Calculated properties

## trigonal AsB3N2 (space group P3m1), V_N (q = 0) (site 3 of 4), 48-site supercell
SOGGA results
DOS near E_F (about ±0.4 eV): 0.103 states/eV per atom

## tetragonal NWZr (space group P4/nmm), V_Zr (q = 0), relative to the pure elements, supercell of 24 atoms
PBEsol results
defect formation energy: 2.47 eV

## orthorhombic AuNi2Pt2Sc (space group Imm2)
r2SCAN results
cell length a: 4.863 angstrom
lattice parameter b: 5.288 angstrom
length of lattice vector c: 6.972 angstrom
theoretical density: 13.88 g/cm3
nearest-neighbor distance averaged over all atoms: 2.593 angstrom
average distance from Au to its 16 nearest neighbors: 2.981 angstrom

## Hf2SnSe5Te (space group Cm), sheet, 1 layer
LDA results
remark: doubtful
ionization energy: 5.67 eV

## orthorhombic ordered Mg0.5Hg0.5S (space group Pna2_1), (100) surface, 7.1 Å thin film
r2SCAN results
surface energy: 0.39 J/m²

## RbCo3O6, (010) film, about 13 Å thick (on the ordered crystal's own axes), with Rh for the outermost Co
HSE06 results
highest spin moment of any atom: 1.069 μB

## tetragonal BiLiSr (space group P4/nmm), (100) surface, 4.8 Å thin film
r2SCAN results
ionization energy: 3.05 eV

## monoclinic Cd3SeTe3Zn (space group Pm), V_Cd (q = 0) (next to 1 Se and 3 Te), relative to the pure elements, supercell of 32 atoms
MACE-MPA-0 (machine-learned potential) results
defect formation energy: 1.39 eV

## tetragonal Mg3RuSc4 (space group P4/mmm), Ar_i (q = 0), relative to the pure elements, supercell of 32 atoms
PBEsol results
defect formation energy: 4.88 eV

## triclinic Ag2F8PdSn (space group P-1), (110) surface, 3.7 Å thin film
vdW-DF2 results
calculated band gap E_g: 1.19 eV

## NaLiO2 (space group P63/mmc)
SevenNet-0 (machine-learned potential) results
minimum optical phonon frequency ω_min at the Γ point (imaginary modes negative): 93.45 cm-1

## tetragonal Hf3Sc2Zn6Zr (space group I4mm)
PET-MAD-S 1.6 (machine-learned potential) results
compression modulus: 96 GPa

## monoclinic Br4NbOTl (space group C2), two-dimensional (2D) nanosheet, thickness of 2 layers
rVV10 results
ionization energy: 6.70 eV

## hexagonal AuSiY (space group P6_3/mmc), V_Si (q = 0), relative to the pure elements, supercell of 24 atoms
OFR2 results
remark: doubtful: it includes the strain energy of another functional's geometry
defect formation energy: 2.10 eV

## monoclinic Al4AsGa4N7 (space group Cm), V_Ga (q = 0) (site 1 of 4), relative to the pure elements, supercell of 32 atoms
LDA results
remark: doubtful: it includes the strain energy of another functional's geometry
defect formation energy: 0.56 eV

## monoclinic CuSe2Te2 (space group C2/c)
PBEsol results
V/N: 25.2 A^3/atom

## orthorhombic C2Nb2Zr (space group Immm), (100) surface, 9.7 Å thin film
BEEF-vdW results
E_vac − E_F: 3.67 eV

## orthorhombic tantalum diselenide (TaSe2) (space group Cmce), two-dimensional (2D) nanosheet, thickness 1 layer
LDA results
DOS near E_F (about ±0.2 eV): 0.855 states/eV per atom

## tetragonal Ag3Co3CuIr (space group P-4m2), Ag_Ir (q = 0), relative to the pure elements, supercell of 32 atoms
SOGGA results
remark: doubtful: it includes the strain energy of another functional's geometry
defect formation energy: -0.76 eV

## FeTaO4 (space group C2/m)
PBEsol results
optical absorption threshold at 10 per micron: 2.214 eV
reflectance at 589 nm: 26.74 %
refractive index n (λ = 589 nm): 3.108
Im(ñ) at 589 nm: 0.304
refractive index n (λ = 193 nm): 1.847
Im(ñ) at 193 nm: 1.400

## Cr3Si-type Nb3Si, Hf_Nb, 1 of 24 replaced
SG4 results
DOS near E_F (about ±0.4 eV): 1.065 states/eV per atom

## monoclinic Ba2HO6Os (space group Cm)
HSE12s results
remark: not the ground state
calculated HOMO-LUMO energy gap ΔE_HL: 1.673 eV
highest spin moment of any atom: 0.467 μB

## tetragonal BCCr4 (space group I422)
WC results
DOS near E_F (about ±0.4 eV): 0.852 states/eV per atom

## Ti6NO (space group P-31c), neutral O vacancy, 64-atom cell
HSE06 results
DOS near E_F (about ±0.4 eV): 0.363 states/eV per atom

## triclinic Fe4Ni5Pt4 (space group P-1)
vdW-DF2 results
DOS near E_F (about ±0.4 eV): 0.998 states/eV per atom
spin polarization near the Fermi level: -44.10 %
highest spin moment of any atom: 2.753 μB

## orthorhombic BaCaP2Zn (space group Cmc2_1), (100) surface, 8.3 Å thin film
optB88-vdW results
conduction band minimum below the vacuum level: 2.87 eV

## Mn3Fe3Sn2 (space group Pm)
r2SCAN results
DOS near E_F (about ±0.4 eV): 0.717 states/eV per atom
spin polarization near the Fermi level: -20.31 %
highest spin moment of any atom: 2.973 μB

## monoclinic P3SbSn2Zn2 (space group C2), Si_Sb, 1 of 4 replaced
r2SCAN results
cell length a: 12.95 angstrom
lattice parameter b: 5.772 angstrom
length of lattice vector c: 5.766 angstrom
average of the 4 shortest interatomic distances from the doping site: 2.490 angstrom
relative change in volume per atom: -1.757 %

## monoclinic OSi10Sr10 (space group C2/m)
rMS-RPBEl results
DOS near E_F (about ±0.4 eV): 0.282 states/eV per atom

## Ta5Si3N (space group P63/mcm), V substituting for Ta (17-fold site), 5% V
PBEsol+DMFT results
largest screened d-shell local moment in the paramagnetic phase: 0.306 μB
maximum instantaneous local moment of a d shell: 1.891 μB

## cinnabar-type mercuric selenide, Mo_Hg, 1 of 12 replaced
rVV10 results
remark: doubtful: the moment doesn't fit the electron count, so bands are partly filled on this k-mesh
total spin moment per cell: 2.222 μB
highest spin moment of any atom: 1.738 μB

## monoclinic InZr2 (space group C2/m), (100) surface, 11.5 Å thin film
HSE03 results
DOS near E_F (about ±0.2 eV): 0.650 states/eV per atom